Computed values

## MnCr3Te4 (space group P-42m)
PET-OMat-S (machine-learned potential) results
volume per atom: 30.6 A^3/atom